DFT results

Calculations on a film with its surfaces parallel to the (001) planes of Ir₂O₂F₃ (about 11 Å thick, orientation given in the ordered crystal's axes, with bromine in place of the outermost fluorine) with r²SCAN (remark: doubtful: the cells may be in different spin or electronic states, so their differences needn't come from the stated change) yield a mean density of states in a window of roughly ±0.2 eV centred on EF of 0.325 states/eV per atom.

With HSE06, we obtain for a (010) slab of orthorhombic Ti₃Ir in Immm, #71 (4.4 Å slab) a mean density of states in a window of roughly ±0.2 eV centred on EF of 1.254 states/eV per atom.

With PBEsol, we obtain for tetragonal NiCu₂Al in I4̄m2, #119 a mean density of states in a window of roughly ±0.2 eV centred on EF of 0.428 states/eV per atom, a Fermi velocity averaged over the Fermi surface of 6.541 10⁵ m/s, a Voigt–Reuss–Hill shear modulus of 60.98 GPa, a Young's modulus (Voigt–Reuss–Hill average) of 163.4 GPa, an elastic tensor component C11 of 211.5 GPa and an elastic tensor component C12 of 140.3 GPa.

Calculations on a (100) film of Ca2Cu2Ga (about 8 Å thick, with Cd for the outermost Ca) with HISS yield a mean density of states in a window of roughly ±0.2 eV centred on EF of 0.442 states/eV per atom.

With HSE06, we obtain for a (110) slab of tetragonal Nb₄N₅ in I4/m, #87 (19.3 Å slab) a mean density of states in a window of roughly ±0.2 eV centred on EF of 0.140 states/eV per atom.

With PBEsol+SOC, we obtain for the (100) surface of PtNi3 in I4/mmm (3.6 Å film) a mean density of states in a window of roughly ±0.2 eV centred on EF of 1.805 states/eV per atom, a largest on-site spin moment of 0.782 μB and a maximum absolute local orbital moment of 0.090 μB.

With HSE06, we obtain for a (001) slab of monoclinic La₅Ga₂ in C2/c, #15 (13.0 Å slab) a mean density of states in a window of roughly ±0.2 eV centred on EF of 0.925 states/eV per atom.

With PBEsol, we obtain for a film with its surfaces parallel to the (110) planes of Ir₄Rh₄Ni (about 11 Å thick, orientation given in the ordered crystal's axes, with platinum in place of the outermost iridium) a mean density of states in a window of roughly ±0.2 eV centred on EF of 1.332 states/eV per atom.

With PBEsol, we obtain for the (001) surface of ScZr2Bi in Cmcm (4.3 Å film) a mean density of states in a window of roughly ±0.2 eV centred on EF of 1.303 states/eV per atom.

Calculations on tetragonal YMnFeSi₂ in I4̄m2, #119 with r²SCAN+SOC yield a mean density of states in a window of roughly ±0.2 eV centred on EF of 0.364 states/eV per atom, a largest on-site spin moment of 2.782 μB and a maximum absolute local orbital moment of 0.018 μB.

Calculations on tetragonal BaMgGa₃ in I4̄m2, #119 with PBEsol yield a mean density of states in a window of roughly ±0.2 eV centred on EF of 0.353 states/eV per atom, a Voigt–Reuss–Hill shear modulus of 32.30 GPa, a Young's modulus (Voigt–Reuss–Hill average) of 78.98 GPa, an elastic tensor component C11 of 76.33 GPa, an elastic tensor component C12 of 34.51 GPa and an elastic tensor component C13 of 31.98 GPa.

With r²SCAN, we obtain for the (110) surface of ZrSnTe4 in Imma (14.0 Å film) a mean density of states in a window of roughly ±0.2 eV centred on EF of 0.247 states/eV per atom.

Calculations on tetragonal BaMg₂AuSi in I4mm, #107 with HSE06 yield a mean density of states in a window of roughly ±0.2 eV centred on EF of 0.339 states/eV per atom.

With r²SCAN, we obtain for a film with its surfaces parallel to the (112̄0) planes of Pt₂ZnGe₂ (about 9 Å thick, orientation given in the ordered crystal's axes, with palladium in place of the outermost platinum) a mean density of states in a window of roughly ±0.2 eV centred on EF of 0.309 states/eV per atom.

With r²SCAN, we obtain for a (100) slab of tetragonal GeSiC in I4̄m2, #119 (5.0 Å slab) (remark: doubtful) a mean density of states in a window of roughly ±0.2 eV centred on EF of 0.350 states/eV per atom.

Calculations on the (001) surface of Ba2Mg2Ga in C2/c (11.2 Å film) with HISS yield a mean density of states in a window of roughly ±0.2 eV centred on EF of 0.541 states/eV per atom.